Computed values

compound & system & theory & remark & result \\
\hline
bare W(110) & surface W atom (bonded to 10 W, and to N of the adsorbate; 0.1 Å above the adsorbate-free surface's top heavy atom; one of 2 alike) beside the adsorbed product of the step SiH3(NiPr2) → SiH3* + NiPr2*, coverage 0.88 per nm² & PBEsol ΔSCF on r2SCAN+rVV10 geometries & its lab check passed, but had no case like this; the product may have lower forms & binding energy of the W 4f7/2 photoemission line (zero at the Fermi level, calibrated using one measured line) 31.25 eV; EB(W 4f7/2) − EB(substrate W 4f7/2) -0.14 eV \\
amorphous indium-zinc oxide (1:5 In:Zn) & O atom (bonded to 4 Zn; 3.86 Å from the defect) at an O vacancy (charge +2; the missing O was bonded to 4 Zn; nearest metals Zn at 1.9 Å, Zn at 2.2 Å, Zn at 2.5 Å, Zn at 2.5 Å and Zn at 3.3 Å) & r2SCAN & not checked against measurements; a learned potential made the glass; without the cell's charged background, about 0.2 eV higher per unit of positive charge; with the core hole its sign may differ & initial-state O 1s core-level binding energy shift relative to the O average in the defect-free film 0.28 eV; initial-state O 1s core-level shift (CLS) from the same atom's binding energy in the pristine structure 0.00 eV \\